Calculated properties

1. gaseous FeCl2(CO)3, name: tricarbonyldichloroiron: G0W0@ωB97X-D3(BJ)//ωB97X-D3(BJ) (remark: not checked against measurements; a ground state's spin is unsure) electron binding energy of occupied level 1, numbered downward from the highest with degenerate levels taken together 9.3 eV, electron binding energy of occupied level 2, numbered downward from the highest with degenerate levels taken together 10.0 eV, electron binding energy of occupied level 3, numbered downward from the highest with degenerate levels taken together 10.2 eV, electron binding energy of occupied level 4, numbered downward from the highest with degenerate levels taken together 10.6 eV, electron binding energy of occupied level 5, numbered downward from the highest with degenerate levels taken together 10.9 eV, electron binding energy of occupied level 6, numbered downward from the highest with degenerate levels taken together 10.9 eV
2. gaseous MoO2EtCl, name: chloro(ethyl)dioxomolybdenum: G0W0@ωB97X-D3(BJ)//ωB97X-D3(BJ) (remark: not checked against measurements) electron binding energy of occupied level 1, numbered downward from the highest with degenerate levels taken together 10.8 eV, electron binding energy of occupied level 2, numbered downward from the highest with degenerate levels taken together 11.7 eV, electron binding energy of occupied level 3, numbered downward from the highest with degenerate levels taken together 12.1 eV, electron binding energy of occupied level 4, numbered downward from the highest with degenerate levels taken together 12.7 eV, electron binding energy of occupied level 5, numbered downward from the highest with degenerate levels taken together 13.4 eV, electron binding energy of occupied level 6, numbered downward from the highest with degenerate levels taken together 13.4 eV